Calculated properties

We ran harmonic transition-state theory on rev-vdW-DF2 on the reaction SiF2CH3* → CH3* + SiF2* on Si-terminated hexagonal MoSi2(10-11) (remark: this method missed its lab check on barriers) and found that its log10 kf(200 °C) in s⁻¹ is 7.1, its log10 kf(300 °C) in s⁻¹ is 7.9, its log10 kf(400 °C) in s⁻¹ is 8.5 and its log10 of the reverse rate constant in s⁻¹ at 300 °C, per site at unit coverages is 4.7.
We ran harmonic transition-state theory on RPBE//rev-vdW-DF2 on the reaction Ti(CH3CH(CH3)O)3(NH)* → Ti(CH3CH(CH3)O)3* + NH* on N/Ti-terminated TiN(100) and found that its log10 kf(200 °C) in s⁻¹ is -8.1, its log10 kf(300 °C) in s⁻¹ is -4.4, its log10 kf(400 °C) in s⁻¹ is -1.8 and its log10 of the reverse rate constant in s⁻¹ at 300 °C, per site at unit coverages is 2.3.
We ran harmonic transition-state theory on optB88-vdW//rev-vdW-DF2 on the transfer of the trimethylenemethane ligand from adsorbed Ru(tmm)(CO)2 to the Ru(10-15) surface to leave adsorbed Ru(CO)2 (tmm: trimethylenemethane) (remark: the same calculation in rev-vdW-DF2 missed its lab check on barriers; the saddle is mainly another motion than the bond's breaking) and found that its log10 kf(200 °C) in s⁻¹ is 10.2, its log10 kf(300 °C) in s⁻¹ is 10.7, its log10 kf(400 °C) in s⁻¹ is 11.1 and its log10 of the reverse rate constant in s⁻¹ at 300 °C, per site at unit coverages is 8.8.
We ran harmonic transition-state theory on rev-vdW-DF2 on the surface reaction Ni(CO)4(ads) → Ni(CO)3(ads) + CO(ads) on Ni/Si-terminated NiSi(111) with preadsorbed Si at a coverage of 2.6 nm⁻² (lateral cell area: 1.16 nm²) (remark: this method missed its lab check on clean surfaces' barriers; only an estimate, as no saddle converged; may be too fast, as any rise to the separated fragments isn't counted) and found that its log10 kf(200 °C) in s⁻¹ is 4.5, its log10 kf(300 °C) in s⁻¹ is 5.8, its log10 kf(400 °C) in s⁻¹ is 6.7 and its reactive sticking coefficient at 300 °C (log10) is -7.2.
We ran harmonic transition-state theory on r²SCAN+rVV10//rev-vdW-DF2 on the reaction Ir(CH2CHCH2)(CO)* → Ir(CH2CHCH2)* + CO* on Si-terminated IrSi(011) (axes b < a < c) (remark: the same calculation in rev-vdW-DF2 missed its lab check on barriers; the barrier may be too low, as DFT didn't follow the whole path) and found that its log10 kf(200 °C) in s⁻¹ is 3.5, its log10 kf(300 °C) in s⁻¹ is 5.2, its log10 kf(400 °C) in s⁻¹ is 6.3 and its log10 of the reverse rate constant in s⁻¹ at 300 °C, per site at unit coverages is 7.6.
We ran harmonic transition-state theory on optB88-vdW//rev-vdW-DF2 on the reaction Rh(acac)(CO)2* + O* → Rh(CO)2* + CH3C(O)2CHC(CH3)O* on Rh(111) precovered with 7.6 O per nm² (1.57 nm² cell, acac: acetylacetonate) (remark: the same calculation in rev-vdW-DF2 missed its lab check on clean surfaces' barriers; the layer rearranges into a higher form than its reference, and a lower one may exist; the search may have missed a lower arrangement of the layer; the barrier may be too low, as DFT didn't follow the whole path; DFT didn't follow the whole path; may be too fast, as any rise to the separated fragments isn't counted) and found that its log10 of the forward rate constant in site⁻¹ s⁻¹ at 200 °C and unit coverages is -8.3, its log10 of the forward rate constant in site⁻¹ s⁻¹ at 300 °C and unit coverages is -4.5 and its log10 of the forward rate constant in site⁻¹ s⁻¹ at 400 °C and unit coverages is -1.8.
We ran harmonic transition-state theory on rev-vdW-DF2 on the loss of one H atom from adsorbed CH2 to the Hf/N-terminated HfN(100) surface, leaving CH* and H* (remark: this method missed its lab check on barriers; the program warned about an electronic state) and found that its log10 kf(200 °C) in s⁻¹ is -3.2, its log10 kf(300 °C) in s⁻¹ is -0.4, its log10 kf(400 °C) in s⁻¹ is 1.5 and its log10 of the reverse rate constant in s⁻¹ at 300 °C, per site at unit coverages is 4.4.
We ran harmonic transition-state theory on RPBE//rev-vdW-DF2 on MoF4* → MoF3* + F* on Mo(110) and found that its log10 kf(200 °C) in s⁻¹ is 7.0, its log10 kf(300 °C) in s⁻¹ is 8.0, its log10 kf(400 °C) in s⁻¹ is 8.7 and its log10 of the reverse rate constant in s⁻¹ at 300 °C, per site at unit coverages is 5.7.
When the elementary step Al(N(CH3)2)F2* → F* + Al(N(CH3)2)F* on the Al termination of Al3Ta(110) is calculated with harmonic transition-state theory on r²SCAN+rVV10//rev-vdW-DF2 (remark: the same calculation in rev-vdW-DF2 missed its lab check on barriers), the log10 kf(200 °C) in s⁻¹ is 4.2, the log10 kf(300 °C) in s⁻¹ is 6.0, the log10 kf(400 °C) in s⁻¹ is 7.2, the log10 of the reverse rate constant in s⁻¹ at 300 °C, per site at unit coverages is 13.1 and the reactive sticking coefficient at 300 °C (log10) is 0.0.
When the elementary step C2H2* → 2CH* on the Ir(211) surface is calculated with harmonic transition-state theory on r²SCAN+rVV10//rev-vdW-DF2 (remark: the same calculation in rev-vdW-DF2 missed its lab check on barriers), the log10 kf(200 °C) in s⁻¹ is 1.6, the log10 kf(300 °C) in s⁻¹ is 3.7, the log10 kf(400 °C) in s⁻¹ is 5.1, the log10 of the reverse rate constant in s⁻¹ at 300 °C, per site at unit coverages is 1.3 and the reactive sticking coefficient at 300 °C (log10) is 0.0.
We ran harmonic transition-state theory on rev-vdW-DF2 on the loss of one H atom from adsorbed CH3N(CH)CH3 to the Al/Rh-terminated RhAl(110) surface, leaving CH3N(C)CH3* and H* (remark: this method missed its lab check on barriers) and found that its log10 kf(200 °C) in s⁻¹ is 9.3, its log10 kf(300 °C) in s⁻¹ is 9.9, its log10 kf(400 °C) in s⁻¹ is 10.4 and its log10 of the reverse rate constant in s⁻¹ at 300 °C, per site at unit coverages is 4.8.
When *AlCl → *Al + *Cl on the mixed Al/Ir-terminated IrAl(110) surface is calculated with harmonic transition-state theory on optB88-vdW//rev-vdW-DF2 (remark: the same calculation in rev-vdW-DF2 missed its lab check on barriers), the log10 kf(200 °C) in s⁻¹ is 0.0, the log10 kf(300 °C) in s⁻¹ is 2.1, the log10 kf(400 °C) in s⁻¹ is 3.6, the log10 of the reverse rate constant in s⁻¹ at 300 °C, per site at unit coverages is 11.7 and the reactive sticking coefficient at 300 °C (log10) is 0.0.
When the reaction CN* → C* + N* on Si-terminated NbSi2(10-12) is calculated with harmonic transition-state theory on optB88-vdW//rev-vdW-DF2 (remark: the same calculation in rev-vdW-DF2 missed its lab check on barriers; the surface itself rearranges; a much lower path may exist), the log10 kf(200 °C) in s⁻¹ is -1.0, the log10 kf(300 °C) in s⁻¹ is 1.4, the log10 kf(400 °C) in s⁻¹ is 3.2 and the log10 of the reverse rate constant in s⁻¹ at 300 °C, per site at unit coverages is -4.0.
When the reaction Al(N(CH3)2)2(iPr-amd)* → Al(N(CH3)2)(iPr-amd)* + N(CH3)2* on Al-terminated θ-CuAl2(001) (iPr-amd: N,N'-diisopropylacetamidinate) is calculated with harmonic transition-state theory on RPBE//rev-vdW-DF2, the log10 kf(200 °C) in s⁻¹ is 7.9, the log10 kf(300 °C) in s⁻¹ is 8.8, the log10 kf(400 °C) in s⁻¹ is 9.4, the log10 of the reverse rate constant in s⁻¹ at 300 °C, per site at unit coverages is 4.0 and the reactive sticking coefficient at 300 °C (log10) is -13.6.
When the dissociation of MoO(OH)N* into MoON* and OH* on Mo/N-terminated β-Mo2N(001) is calculated with harmonic transition-state theory on RPBE//rev-vdW-DF2, the log10 kf(200 °C) in s⁻¹ is -1.9, the log10 kf(300 °C) in s⁻¹ is 0.6, the log10 kf(400 °C) in s⁻¹ is 2.3 and the log10 of the reverse rate constant in s⁻¹ at 300 °C, per site at unit coverages is 9.7.
We ran harmonic transition-state theory on rev-vdW-DF2 on the reaction Al(CH3CH(CH2)CH3)(CH3CH(CH3)O)* → Al(CH3CH(CH2)CH3)* + CH3CH(CH3)O* on Al-terminated Al3Ti(110) (remark: this method missed its lab check on barriers; the saddle has no imaginary mode on a rigid slab) and found that its log10 kf(200 °C) in s⁻¹ is 4.6, its log10 kf(300 °C) in s⁻¹ is 5.9, its log10 kf(400 °C) in s⁻¹ is 6.9 and its log10 of the reverse rate constant in s⁻¹ at 300 °C, per site at unit coverages is 8.9.